Computed values

We ran PET-MAD-S 1.6 (machine-learned potential) on Cd6S4TeSe (Cm, No. 8) (remark: doubtful: the cell and its end members may not have kept one structure) and found that its energy of mixing from Cd3S2Te and Cd3S2Se in the C2/m structure is 5.036 meV/atom.